DFT results

molybdenum disilicide (P6$_2$22) (C40 structure, in tension along [10-10], other stresses relaxed) was studied in GGA-PBEsol (remark: treated as a metal, though r2SCAN gives it a small gap), where its true axial stress σ$_t$ under 1% tensile strain equals 3.80 GPa, its true axial stress σ$_t$ under 2.5% tensile strain equals 8.77 GPa, its true axial stress σ$_t$ under 5% tensile strain equals 15.3 GPa, its true axial stress σ$_t$ under 7.5% tensile strain equals 20.1 GPa, its true axial stress σ$_t$ under 10% tensile strain equals 23.3 GPa and its true axial stress σ$_t$ under 12.5% tensile strain equals 25.0 GPa.

Within RPBE, CaO (Fm-3m) (in tension along [110], other stresses relaxed) (remark: past the first instability in r2SCAN) is found to have a true axial stress σ$_t$ under 17.5% tensile strain of 17.1 GPa, a true axial stress σ$_t$ under 20% tensile strain of 18.0 GPa, a true axial stress σ$_t$ under 22.5% tensile strain of 18.5 GPa, a true axial stress σ$_t$ under 25% tensile strain of 18.7 GPa, a true axial stress σ$_t$ under 27.5% tensile strain of 18.8 GPa and a true axial stress σ$_t$ under 30% tensile strain of 18.6 GPa.